Computed values

* In$_2$NP (P3m1, trigonal), at 0.5 GPa: r²SCAN volume 20 Å³ per atom
* YCuAl5 (P4/mmm): HSE volume 18 Å³ per atom
* Al$_2$GaP$_3$ (Imm2, orthorhombic), -1% uniaxial strain along [100]: PET-OMat-S+D3(BJ) (machine-learned potential) volume 20 Å³ per atom
* LaPdZn$_4$ (F$\bar{4}$3m, cubic): TM volume 17 Å³ per atom